Computed values

Si(100)-(2×1):OH,H with one OH and one H per dimer and the OH groups aligned along one side of the row, reaction O-H* + O-Si(SiCl3)Cl2* → (O)2Si(SiCl3)Cl* + HCl (later ligand exchange; following O-H* + Si2Cl6 → O-Si(SiCl3)Cl2* + HCl; the grafted Si is bonded to one O of the surface; SiCl3 = trichlorosilyl), cell cross-section 1.18 nm² parallel to the surface; transition-state theory on HSE06-D3(BJ)//r2SCAN+rVV10 (remark: r2SCAN+rVV10 missed its lab check on barriers; may be largely strain); log10 of the rate constant of crossing the barrier in s⁻¹ (100 °C): -3.8; log10 of the rate constant of crossing the barrier in s⁻¹ (200 °C): -0.6; log10 of the rate constant of crossing the barrier in s⁻¹ (300 °C): 1.4; log10 of the rate constant of crossing the barrier in s⁻¹ (400 °C): 2.9
OH-covered amorphous SiO2 (4.1 nm⁻²), etch step (*O)2SiF2 + HF(g) + HF(g) → (*O)SiF3 + *OH + HF(g) (HF breaking the Si-O back bond, with a second HF as the proton's relay; once the site has reacted with 1 HF), initial first coordination shell of one Si: F at 1.57, 1.57 Å and O at 1.61, 1.61 Å, in-plane cell area 1.45 nm²; transition-state theory on r2SCAN+rVV10 (remark: this method missed its lab check on barriers; one patch of a glass that a learned potential made; one site of one small amorphous model; the surface is metastable, as it has a lower form); log10 of the rate constant of crossing the barrier in s⁻¹ (from the adsorbed state, 25 °C): -8.1; log10 of the rate constant of crossing the barrier in s⁻¹ (from the adsorbed state, 250 °C): 0.3; log10 of the rate constant of crossing the barrier in s⁻¹ (from the adsorbed state, 600 °C): 4.8